According to r2SCAN on HSE06 geometries, Zn replacing Al neighboring a missing N atom in wurtzite AlN (charge +1, spin 1/2, about Cs symmetry, nucleus: N with 4 Al at 1.85 to 1.91 Å, 1.85 Å from the atom with the most spin, mean of 2 alike) has a quadrupolar coupling constant C_Q for nitrogen-14 of 0.46 MHz and a spin density integrated over the atom's Voronoi cell of 0.030 electrons.